When copper incorporated on the cadmium sublattice in CdZnSeTe [R3m] (on 1 of 7 sublattice sites) is calculated with revPBE (remark: doubtful: it includes the strain energy of another functional's geometry), the substitution energy E_sub is 1.78 eV.

When Ga2AlPAs2 [P3m1] is calculated with PET-OMAD-S (machine-learned potential), the isotropic shear modulus μ (Hill approximation) is 38.72 GPa, the Young's modulus (Voigt–Reuss–Hill average) is 98.04 GPa, the C11 is 130.2 GPa, the C12 is 44.60 GPa, the C13 is 35.17 GPa and the C33 is 138.1 GPa.

When ordered MnGa0.5Al0.5 [Pmmm] is calculated with r2SCAN meta-GGA, the total magnetic moment per atom is 1.34 μB per atom.

When PbCdTe2 [R-3m] is calculated with r²SCAN+rVV10, the ΔE_f is -0.44 eV per atom.

We ran RPBE+D3 on the (001) surface of rock-salt SnAs [Fm-3m] (8.6 Å film) (remark: doubtful) and found that its density of states within about 0.2 eV of the Fermi energy is 0.595 states/eV per atom.

We ran MACE-MPA-0 (machine-learned potential) on silicon incorporated on the boron sublattice (site 1 of 2) in GaB2As3 [P3m1] (on 1 of 8 sublattice sites) and found that its substitution energy E_sub is -0.16 eV.

When the (11-20) facet of ordered AlAs0.5Sb0.5 [R3m] (slab thickness = 10.6 Å) is calculated with DFT (PBE), the electron affinity is 4.41 eV.

We ran DFT (PBE) on indium incorporated on the tin sublattice in SnCoO2 [R-3m] (on 1 of 7 sublattice sites) (remark: doubtful: it includes the strain energy of another functional's geometry) and found that its substitution energy E_sub is -0.37 eV.

When a neutral zirconium vacancy in ordered Zr0.5Ti0.5N [P4/mmm] (32-atom supercell, referenced to the pure elements) is calculated with DFT (PBEsol), the formation energy is 4.16 eV.

We ran DFT-LDA on a neutral hydrogen interstitial defect in ordered Cd0.5Zn0.5Se [P-4m2] (32-atom supercell, referenced to the pure elements) and found that its formation energy is 2.01 eV.

We ran DFT (PBE) on In4Al2As3N3 [Cm] and found that its density of states within about 0.4 eV of the Fermi energy is 0.057 states/eV per atom and its alloy formation enthalpy from the Cmc21 parent compounds In2AlN3 and In2AlAs3 is 115.3 meV per atom.

When NbCo2 [I41/amd] is calculated with DFT (PBE), the density of states within about 0.4 eV of the Fermi energy is 1.591 states/eV per atom.